DFT results

Task: estimate the BEEF-vdW result for a neutral sulfur vacancy (next to 2 Mo and 1 V) in VMo2TaS8 in Pmm2, #25 (24-atom cell, chemical potentials of the pure elements) (remark: doubtful: it includes the strain energy of another functional's geometry).
Answer: defect formation enthalpy ΔHf 2.6 eV

Task: estimate the PET-MAD-S 1.6 (machine-learned potential) result for a neutral barium vacancy in BaZnIn3 in I4mm, #107 (25-atom cell, chemical potentials of the pure elements).
Answer: defect formation enthalpy ΔHf 3.3 eV

Q: What does PET-OMat-S (machine-learned potential) give for a neutral Se vacancy (next to 1 V and 2 W) in a sheet of WMoVSe6 (27-atom cell, from the pure elements)?
A: The defect formation enthalpy ΔHf is 2.9 eV.

Q: What does WC give for neutral antisite antimony on the phosphorus sublattice (site 3 of 3) in In6P3As2Sb in P1, #1 (36-atom cell, chemical potentials of the pure elements) (remark: doubtful: it includes the strain energy of another functional's geometry)?
A: The defect formation enthalpy ΔHf is 0.3 eV.

Q: What does GGA-PBEsol give for a neutral palladium vacancy (site 1 of 3) in Ca2Pd3AuSi4 in P-4m2, #115 (40-atom cell, chemical potentials of the pure elements)?
A: The defect formation enthalpy ΔHf is 2.2 eV.

Task: estimate the BEEF-vdW result for a neutral Ag vacancy in BaLa3Ag4 in P4/mmm (32-atom cell, from the pure elements) (remark: doubtful: it includes the strain energy of another functional's geometry).
Answer: defect formation enthalpy ΔHf 1.2 eV

Q: What does HSE give for neutral antisite zinc on the germanium sublattice (site 3 of 3) in Ca2Zn3GaGe4 in P-4m2, #115 (30-atom cell, chemical potentials of the pure elements) (remark: doubtful: it includes the strain energy of another functional's geometry)?
A: The defect formation enthalpy ΔHf is 0.4 eV.

Task: estimate the BEEF-vdW result for a neutral lead vacancy (site 1 of 3) in Pb3Sn3Se2Te4 in Cm, #8 (36-atom cell, chemical potentials of the pure elements) (remark: doubtful: it includes the strain energy of another functional's geometry).
Answer: defect formation enthalpy ΔHf 1.1 eV